Calculated properties

crystal  case  functional  remark  energy relative to the AbBcBbA BaAcAaB stacking [meV per unit cell]  vertical distance between the nearest atomic planes of adjacent layers [Å]  potential step (top vacuum minus bottom vacuum) [mV]
bilayer of MoSiGeN4 (N-Si-N-Mo-N-Ge-N from the bottom) on WSi2N4 midway between AbBcBbA BaAcAaB and AbBcBbA CbBaBbC stacking  registry given bottom first, anions in caps, strained to a shared lattice constant a  r²SCAN+rVV10  not checked against measurements  36.90  3.088  -579.8